Computed values

* monoclinic CaPbMgTe3 (C2/m, monoclinic), (131) face: r2SCAN IP 4.90 eV
* orthorhombic Zn2Br2ClF (Cmc2_1, orthorhombic), (010) face: r2SCAN IP 6.88 eV
* trigonal BiGeSbO6 (P312, trigonal), (0001) face: r2SCAN IP 5.53 eV
* rhombohedral BeGeO3 (R-3c, rhombohedral), (01-18) face: r2SCAN IP 7.79 eV
* hexagonal KTa3MoSi8N16 (P-6m2, hexagonal), (0001) face: r2SCAN IP 1.39 eV
* orthorhombic CsCdAl2As3 (Ama2, orthorhombic), (010) face: r2SCAN IP 2.97 eV
* cubic MgO2, (100) face: r²SCAN+rVV10 IP 5.95 eV
* rhombohedral Pb5Hf4ZrO15 (R-3, rhombohedral), (0001) face: r2SCAN IP 4.90 eV
* monoclinic Hf13N12Te12 (P2/m, monoclinic), (001) face: r2SCAN IP 3.99 eV
* trigonal Tl2WO4 (P-3m1, trigonal), (0001) face: r²SCAN+rVV10 IP 5.65 eV
* LaWN3 (Pna21), (010) surface: r2SCAN IP 5.22 eV
* monoclinic Cu2Ti5O12 (P2_1/c, monoclinic), (100) face: r²SCAN+U+rVV10 IP 6.17 eV
* BaTa2O6 (Fm-3m), (311) surface: r2SCAN IP 6.70 eV
* hexagonal TlAl3Mo3O11 (P6_3mc, hexagonal), (10-10) face: r2SCAN IP 5.02 eV
* CdP2O6N2H6 (P21), (10-1) surface: r²SCAN+D4 IP 6.96 eV
* MgGa2SnN4 (I-42m), (102) surface: r2SCAN IP 5.06 eV
* monoclinic Mg6Se5S (C2/m, monoclinic), (131) face: r2SCAN IP 5.60 eV
* trigonal Na2SeS (P-3m1, trigonal), (10-10) face: r²SCAN+rVV10 IP 3.41 eV
* CaSc2S4 (Pnma), (100) surface: r2SCAN IP 5.44 eV
* monoclinic AlTaO3 (Cm, monoclinic), (010) face: r2SCAN IP 4.31 eV
* triclinic K2PbOTe (P-1, triclinic), (011) face: r2SCAN IP 3.56 eV
* 3C-SiC (F-43m, cubic), (110) face: r2SCAN IP 5.66 eV; vs lab value: SiC (cubic, F-43m): ionisation energy 7 eV (photoemission threshold)
* monoclinic NpV2O6 (C2/m, monoclinic), (20-1) face: r2SCAN IP 5.49 eV
* hexagonal BaCa2H5F (P-62m, hexagonal), (10-10) face: r2SCAN IP 5.13 eV